[mTASK] 4Hb-TaS2 [P6_3/mmc], gadolinium substitutional on tantalum (site 2 of 2), 6.25% Gd-doped: largest spin moment on one atom = 6.796 μB